WC run on Ba2 S1 Se3 Si1 in P2_1/m finished: calculated widest gap in the density of states around EF = 2.317 eV, calculated energy gap between occupied and unoccupied states = 2.317 eV
PET-MAD-S 1.6 (machine-learned potential) run on TiNi2Al in P63/mmc, Zn substituting for Al, 1 in 8 finished: substitution energy = 0.92 eV